DFT results

beta-quartz SiO₂ | PET-OMAD-S+D3(BJ) (machine-learned potential) | lowest zone-center optical phonon frequency (negative if imaginary) -70.44 cm-1
GaB₂P₃ (P3m1) | PET-MAD-S 1.6 (machine-learned potential) | lowest zone-center optical phonon frequency (negative if imaginary) 113.0 cm-1